formula  symmetry  system  functional  remark  result
tetragonal In2SbBi  P4mm, no. 99  two-dimensional crystal, number of layers: 1  DFT-r2SCAN  doubtful  near-Fermi-level density of states (DOS, window half-width ≈ 0.2 eV) 0.304 states/eV per atom
TaMoSe4  -  neutral Mo vacancy in a sheet, 36-atom cell  DFT-PBE  -  work function 5.38 eV
trigonal lanthanum oxyselenide (La2O2Se)  P-3m1, no. 164  neutral La vacancy, 30 atoms per supercell, pure elements as reference  DFT (LDA)  doubtful: it includes the strain energy of another functional's geometry  E_form 11.36 eV
orthorhombic Ti3CN2  Immm, no. 71  (0 1 0)-oriented surface, 8.5 Å thin film  MACE-MPA-0 (machine-learned potential)  -  surface energy per unit area 1.67 J/m2
orthorhombic Zn2HgSe3  Imm2, no. 44  (1 0 0)-oriented surface, 6.1 Å thin film  DFT-PBEsol  -  surface energy per unit area 0.36 J/m2
rhombohedral B2NP  R3m, no. 160  (11-20)-oriented surface, 4.3 Å thin film  vdW-DF  -  work function 5.57 eV
orthorhombic Bi2Li  Cmcm, no. 63  (0 1 0)-oriented surface, 15.3 Å thin film  rVV10  -  calculated electronic band gap 0.00 eV
orthorhombic VMnLiO4  Cmcm, no. 63  -  HSEsol  not the ground state  magnetization M 0.71 μB per atom